First-principles data

According to r²SCAN+rVV10, NaFeVO4 [I-4] has a formation energy of -2.1 eV per atom.
At the r2SCAN meta-GGA level, Li$_{7}$Cu$_{2}$Ga [Imma, no. 74] shows a formation energy of -0.1 eV per atom.
According to r²SCAN+U, LiNiF4 [Cmm2] has a formation energy of -2.3 eV per atom.
According to DFT (PBE), K$_{4}$ZnSb$_{2}$ [R-3m, no. 166] has a formation energy of -0.4 eV per atom.
According to r²SCAN+rVV10, RbPt$_{2}$RhS$_{6}$ [P-31m, no. 162] has a formation energy of -0.7 eV per atom.
According to r²SCAN+rVV10, LiCrO$_{2}$ (lithium chromium oxide) [R3m, no. 160] has a formation energy of -2.4 eV per atom.
At the r2SCAN meta-GGA level, Ba$_{2}$CrP$_{2}$ [Ibam, no. 72] shows a formation energy of -1.0 eV per atom.
At the r²SCAN+U level, NaCrF$_{3}$ perovskite shows a formation energy of -2.8 eV per atom.